Simulation summary

the gas-phase reaction TiCl3(NH2) → TiCl3 + NH2
functional: a collision-limit estimate on ωB97M-V//PBE0-D3(BJ)
remark: not checked against measurements
maximum possible log10 k∞ at 200 °C, k∞ in s⁻¹: -17.0
maximum possible log10 k∞ at 300 °C, k∞ in s⁻¹: -11.0
maximum possible log10 k∞ at 400 °C, k∞ in s⁻¹: -6.9

gas-phase reaction NiCp(allyl) → NiCp + allyl
functional: a collision-limit estimate on PBE0-D3(BJ)
remark: not checked against measurements
maximum possible log10 k∞ at 200 °C, k∞ in s⁻¹: -11.5
maximum possible log10 k∞ at 300 °C, k∞ in s⁻¹: -6.0
maximum possible log10 k∞ at 400 °C, k∞ in s⁻¹: -2.1

the gas-phase reaction Hf(iBu)Cl3 → HfCl3 + iBu
functional: a collision-limit estimate on ωB97M(2)//PBE0-D3(BJ)
remark: not checked against measurements
maximum possible log10 k∞ at 200 °C, k∞ in s⁻¹: -15.0
maximum possible log10 k∞ at 300 °C, k∞ in s⁻¹: -8.9
maximum possible log10 k∞ at 400 °C, k∞ in s⁻¹: -4.6

gas-phase reaction Ru(tBu-amd)2(CO)2 → Ru(tBu-amd)(CO)2 + tBu-amd, tBu-amd: N,N'-di-tert-butylacetamidinato
functional: a collision-limit estimate on ωB97M-V//PBE0-D3(BJ)
remark: not checked against measurements
maximum possible log10 k∞ at 200 °C, k∞ in s⁻¹: -11.8
maximum possible log10 k∞ at 300 °C, k∞ in s⁻¹: -5.6
maximum possible log10 k∞ at 400 °C, k∞ in s⁻¹: -1.3

gas-phase reaction NbCl5(NH3) → NbCl5 + NH3
functional: a collision-limit estimate on r2SCAN-D4//PBE0-D3(BJ)
remark: not checked against measurements
maximum possible log10 k∞ at 200 °C, k∞ in s⁻¹: 4.7
maximum possible log10 k∞ at 300 °C, k∞ in s⁻¹: 6.6
maximum possible log10 k∞ at 400 °C, k∞ in s⁻¹: 8.0

gas-phase reaction Ni(allyl)2 → Ni(allyl) + allyl
functional: a collision-limit estimate on r2SCAN-D4//PBE0-D3(BJ)
remark: not checked against measurements
maximum possible log10 k∞ at 200 °C, k∞ in s⁻¹: -18.6
maximum possible log10 k∞ at 300 °C, k∞ in s⁻¹: -11.8
maximum possible log10 k∞ at 400 °C, k∞ in s⁻¹: -7.1

gas-phase reaction TiF2Cl2 → TiFCl2 + F
functional: a collision-limit estimate on CCSD(T)//PBE0-D3(BJ)
remark: not checked against measurements
maximum possible log10 k∞ at 200 °C, k∞ in s⁻¹: -41.3
maximum possible log10 k∞ at 300 °C, k∞ in s⁻¹: -31.1
maximum possible log10 k∞ at 400 °C, k∞ in s⁻¹: -23.9

gas-phase reaction Rh(acac)(C2H4)2 → Rh(acac)(C2H4) + C2H4, acac: acetylacetonato
functional: a collision-limit estimate on r2SCAN-D4//PBE0-D3(BJ)
remark: not checked against measurements
maximum possible log10 k∞ at 200 °C, k∞ in s⁻¹: -1.6
maximum possible log10 k∞ at 300 °C, k∞ in s⁻¹: 2.0
maximum possible log10 k∞ at 400 °C, k∞ in s⁻¹: 4.5

gas-phase reaction [Y(NMe2)3]2 → 2 Y(NMe2)3
functional: a collision-limit estimate on ωB97M(2)//PBE0-D3(BJ)
remark: not checked against measurements
maximum possible log10 k∞ at 200 °C, k∞ in s⁻¹: -8.1
maximum possible log10 k∞ at 300 °C, k∞ in s⁻¹: -3.3
maximum possible log10 k∞ at 400 °C, k∞ in s⁻¹: 0.1

gas-phase reaction MoO2Cl2(NHMe2) → MoO2Cl2 + HNMe2
functional: a collision-limit estimate on ωB97M(2)//PBE0-D3(BJ)
remark: not checked against measurements
maximum possible log10 k∞ at 200 °C, k∞ in s⁻¹: 8.4
maximum possible log10 k∞ at 300 °C, k∞ in s⁻¹: 10.2
maximum possible log10 k∞ at 400 °C, k∞ in s⁻¹: 11.4

the gas-phase reaction CuCl(PMe3) → CuCl + PMe3
functional: a collision-limit estimate on CCSD(T)//PBE0-D3(BJ)
remark: not checked against measurements
maximum possible log10 k∞ at 200 °C, k∞ in s⁻¹: -8.1
maximum possible log10 k∞ at 300 °C, k∞ in s⁻¹: -3.6
maximum possible log10 k∞ at 400 °C, k∞ in s⁻¹: -0.5

gas-phase reaction Y(OEt)3 → Y(OEt)2 + OEt
functional: a collision-limit estimate on CCSD(T)//PBE0-D3(BJ)
remark: not checked against measurements
maximum possible log10 k∞ at 200 °C, k∞ in s⁻¹: -32.8
maximum possible log10 k∞ at 300 °C, k∞ in s⁻¹: -23.8
maximum possible log10 k∞ at 400 °C, k∞ in s⁻¹: -17.5

gas-phase reaction Ni(PF3)3 → Ni(PF3)2 + PF3
functional: a collision-limit estimate on PBE0-D3(BJ)
remark: not checked against measurements
maximum possible log10 k∞ at 200 °C, k∞ in s⁻¹: 0.8
maximum possible log10 k∞ at 300 °C, k∞ in s⁻¹: 3.8
maximum possible log10 k∞ at 400 °C, k∞ in s⁻¹: 5.8

the gas-phase reaction Zr(SiH3)4 → Zr(SiH3)3 + SiH3
functional: a collision-limit estimate on r2SCAN-D4//PBE0-D3(BJ)
remark: not checked against measurements
maximum possible log10 k∞ at 200 °C, k∞ in s⁻¹: -5.9
maximum possible log10 k∞ at 300 °C, k∞ in s⁻¹: -1.8
maximum possible log10 k∞ at 400 °C, k∞ in s⁻¹: 1.1

the gas-phase reaction [BiF3]2 → 2 BiF3
functional: a collision-limit estimate on ωB97M(2)//PBE0-D3(BJ)
remark: not checked against measurements
maximum possible log10 k∞ at 200 °C, k∞ in s⁻¹: 9.0
maximum possible log10 k∞ at 300 °C, k∞ in s⁻¹: 10.6
maximum possible log10 k∞ at 400 °C, k∞ in s⁻¹: 11.6

gas-phase reaction SnH3Br → SnH2Br + H
functional: a collision-limit estimate on r2SCAN-D4//PBE0-D3(BJ)
remark: not checked against measurements
maximum possible log10 k∞ at 200 °C, k∞ in s⁻¹: -15.5
maximum possible log10 k∞ at 300 °C, k∞ in s⁻¹: -9.8
maximum possible log10 k∞ at 400 °C, k∞ in s⁻¹: -5.8